DFT results

Crystal & Case & Theory & Remark & Fermi level above the amorphous Si$_{3}$N$_{4}$ VBM at which charge states -2 and -3 have equal formation energy [eV] \\
\hline
an N vacancy near the interface of SiO2 on Si3N4 (model 2) & 2.2 Å into the amorphous Si3N4 from interface 2, at a site bonded to 3 Si & TASK & one site in one model; a metastable level in HSE06; the defect moves or rebonds away from this site; the same calculation in HSE06 missed its lab check & 3.25 \\